Calculated properties

formula	system	functional	remark	result
SiO2 on 4H-SiC(11-20)	O vacancy (charge 0; 0.6 Å into the amorphous SiO2 from the interface; nearest its centre are Si at 1.3 Å, Si at 1.5 Å and O at 2.3 Å) in a stack	PBEsol on HSE06 geometries	atoms' shifts narrowly missed their lab check; one small model of the interface	defect-induced initial-state ΔEB(Si 2p) for one atom at a distance of 1.3 Å from the defect center -0.10 eV; defect-induced initial-state ΔEB(Si 2p) for one atom at a distance of 1.5 Å from the defect center -0.19 eV; defect-induced initial-state O 1s binding-energy shift averaged over 2 atoms 2.3 Å from the defect center 0.03 eV; defect-induced initial-state ΔEB(C 1s) for one atom at a distance of 2.6 Å from the defect center 0.20 eV; defect-induced initial-state ΔEB(O 1s) for one atom at a distance of 2.8 Å from the defect center 0.16 eV; defect-induced initial-state ΔEB(Si 2p) for one atom at a distance of 2.8 Å from the defect center 0.02 eV
SiO2 on Si(001) (model 2)	regular Si-Si bond with added Cl (charge 0; spin moment 1 μB; 1.0 Å into the Si from the interface; nearest its centre are Si at 0.9 Å, Cl at 1.7 Å and Si at 1.9 Å) in a stack	PBEsol on HSE06 geometries	atoms' shifts narrowly missed their lab check; one small model of the interface; the named bond stays whole, and another breaks	defect-induced initial-state ΔEB(Si 2p) for one atom at a distance of 5.5 Å from the defect center 0.05 eV
SiO2 on Si3N4	O vacancy (charge +2; 5.2 Å into the amorphous SiO2 from the interface; nearest its centre are Si at 2.2 Å, O at 2.2 Å and O at 2.3 Å) in a stack	PBEsol on HSE06 geometries	atoms' shifts narrowly missed their lab check; one small model of the interface	defect-induced initial-state ΔEB(Si 2p) for one atom at a distance of 2.2 Å from the defect center 2.92 eV; defect-induced initial-state ΔEB(O 1s) for one atom at a distance of 2.2 Å from the defect center 2.78 eV; defect-induced initial-state ΔEB(O 1s) for one atom at a distance of 2.3 Å from the defect center 1.64 eV; defect-induced initial-state ΔEB(O 1s) for one atom at a distance of 2.6 Å from the defect center 2.52 eV; defect-induced initial-state ΔEB(O 1s) for one atom at a distance of 2.7 Å from the defect center 1.35 eV; defect-induced initial-state ΔEB(Si 2p) for one atom at a distance of 2.7 Å from the defect center 1.84 eV
HfO2/SiO2 dielectric stack on the (001) surface of Si0.75Ge0.25 constrained in plane to the Si lattice constant	Si vacancy (charge -1; spin moment 1 μB; 1.7 Å into the Si0.75Ge0.25 from the Si0.75Ge0.25/SiO2 interface at the channel's upper face; nearest its centre are O at 1.3 Å, Si at 2.1 Å and Ge at 2.2 Å) in a stack	PBEsol on HSE06 geometries	atoms' shifts narrowly missed their lab check; one small model of the interface; the alloy is an ordered stand-in; atoms move off their sites	average initial-state Si 2p BE shift due to the defect for the 2 atoms in the higher-valued of 2 groups 3.9 Å from its center -0.34 eV; defect-induced initial-state Si 2p binding-energy shift averaged over 2 atoms 4.0 Å from the defect center -0.39 eV
film of HfO2 on SiO2-covered Si(001)	O vacancy (charge 0; 2.6 Å into the amorphous SiO2 from the SiO2/HfO2 interface nearest the channel's lower face; nearest its centre are Si at 1.4 Å, Hf at 2.0 Å and O at 2.6 Å) in a stack	PBEsol on HSE06 geometries	atoms' shifts narrowly missed their lab check; one small model of the interface	defect-induced initial-state ΔEB(Si 2p) for one atom at a distance of 1.4 Å from the defect center -0.65 eV; defect-induced initial-state ΔEB(Hf 4f) for one atom at a distance of 2.0 Å from the defect center 0.32 eV; mean defect-induced chemical shift of the oxygen 1s binding energy (initial state, 2 atoms, lower-valued of 2 environments at 2.6 Å from the defect centre) -0.35 eV; initial-state O 1s core-electron binding energy shift (ΔCEBE) induced by the defect on one atom lying 2.6 Å from its centre, the higher in value of 2 classes at that radius -0.18 eV; change in O 1s binding energy on introducing the defect (initial-state model, single atom, lower in value of 2 kinds of site 2.8 Å from the defect centre) 0.14 eV; initial-state O 1s core-electron binding energy shift (ΔCEBE) induced by the defect on one atom lying 2.8 Å from its centre, the higher in value of 2 classes at that radius 0.25 eV
SiO2 on polar-face GaN	interstitial H (charge -1; 4.0 Å into the amorphous SiO2 from the interface at the N face (000-1) of GaN; nearest its centre are H at 0.0 Å, Ga at 1.5 Å and O at 2.6 Å) in a stack	PBEsol on HSE06 geometries	atoms' shifts narrowly missed their lab check; one small model of the interface; atoms move off their sites	defect-induced initial-state ΔEB(Si 2p) for one atom at a distance of 3.1 Å from the defect center -0.09 eV; initial-state O 1s core-electron binding energy shift (ΔCEBE) induced by the defect on one atom lying 3.2 Å from its centre, the higher in value of 2 classes at that radius -0.21 eV
SiO2-capped Si0.75Ge0.25(110) pseudomorphically strained to silicon	interstitial H (charge +1; 4.9 Å into the amorphous SiO2 from the interface; nearest its centre are H at 0.0 Å, O at 1.0 Å and O at 1.6 Å) in a stack	PBEsol on HSE06 geometries	atoms' shifts narrowly missed their lab check; one small model of the interface	defect-induced initial-state ΔEB(Si 2p) for one atom at a distance of 3.5 Å from the defect center 0.73 eV; defect-induced initial-state ΔEB(O 1s) for one atom at a distance of 3.8 Å from the defect center 0.69 eV; defect-induced initial-state ΔEB(O 1s) for one atom at a distance of 3.9 Å from the defect center 0.79 eV
bilayer model 2 of a-SiO2 on top of a-InGaZnO4	O vacancy with added H and F (charge +2; 0.9 Å into the amorphous InGaZnO4 from the interface; nearest its centre are F at 1.1 Å, Si at 1.7 Å and O at 1.9 Å) in a stack	PBEsol on HSE06 geometries	atoms' shifts narrowly missed their lab check; one small model of the interface	defect-induced initial-state ΔEB(Si 2p) for one atom at a distance of 1.7 Å from the defect center 1.37 eV; defect-induced initial-state ΔEB(O 1s) for one atom at a distance of 1.9 Å from the defect center 1.13 eV; defect-induced initial-state ΔEB(O 1s) for one atom at a distance of 2.6 Å from the defect center 0.84 eV; defect-induced initial-state ΔEB(In 3d) for one atom at a distance of 2.6 Å from the defect center 0.78 eV; defect-induced initial-state ΔEB(O 1s) for one atom at a distance of 3.0 Å from the defect center 2.10 eV; defect-induced initial-state O 1s binding-energy shift for one atom 3.1 Å from the defect center (3rd highest value among 3 site types at that distance) 0.44 eV